Simulation summary

Calculations on ordered Cd0.5Zn0.5Cl2 in C2/m with PBE+D3(BJ) yield a static dielectric constant of 9.

Calculations on NaLi2Bi3S6 in C2/m with DFT-PBE yield a ΔH_f of -0.7 eV atom⁻¹.

With DFT-PBE, we obtain for a two-dimensional crystal of Ge4H (outermost H replaced by F) a ⟨d_NN⟩ of 2.191 Å, a z_max − z_min of the atomic positions of 14.19 Å and a shortest interatomic distance between a substituted site and the remainder of the film of 1.753 Å.

Calculations on ordered In0.8Ga0.2P in R3m with SevenNet-0+D3(BJ) (machine-learned potential) yield a lowest Γ-point phonon frequency excluding acoustic modes (imaginary reported as negative) of 39.22 cm⁻¹.